Simulation summary

1. Hf<sub>3</sub>Si<sub>3</sub>N<sub>8</sub> (space group Imm2), at 16 GPa: r2SCAN (remark: doubtful) directionally averaged hole effective mass (harmonic mean) 2.504 m0
2. Th2N2Se (space group I4/mmm): PBEsol directionally averaged hole effective mass (harmonic mean) 0.394 m0, shear modulus (VRH average) 28.32 GPa, polycrystalline Young's modulus (Hill) 76.70 GPa, elastic stiffness constant C<sub>11</sub> 208.0 GPa, elastic stiffness constant C<sub>12</sub> 58.89 GPa
3. Sc3In2AlN6 (space group P3m1): PBEsol directionally averaged hole effective mass (harmonic mean) 0.542 m0
4. HfSi<sub>5</sub>C<sub>6</sub> (space group P3m1): PBEsol directionally averaged hole effective mass (harmonic mean) 0.806 m0
5. B6AsSb5 (space group Cm): PBEsol directionally averaged hole effective mass (harmonic mean) 0.213 m0
6. NaBiSeTe (space group R3m): PBE (remark: doubtful) directionally averaged hole effective mass (harmonic mean) 0.547 m0
7. aluminum niobate (space group P-4m2), at 5 GPa: optB86b-vdW (remark: doubtful) directionally averaged hole effective mass (harmonic mean) 1.066 m0
8. ordered Sn<sub>0.5</sub>Si<sub>0.5</sub>O<sub>2</sub> (space group P2<sub>1</sub>/c), +2% uniaxial strain along [100], other dimensions held: LDA directionally averaged hole effective mass (harmonic mean) 1.485 m0, energy relative to the unstrained structure 4.305 meV/atom, uniaxial normal stress (compression negative) 6.989 GPa